Simulation summary

| Crystal | Symmetry | System | Theory | Remark | Highest-frequency Γ mode without LO–TO splitting [cm-1] |
|---|---|---|---|---|---|
| CoMoN2 | P63/mmc | on the lattice of CdMoN2 | r2SCAN meta-GGA | without LO-TO splitting | 558 |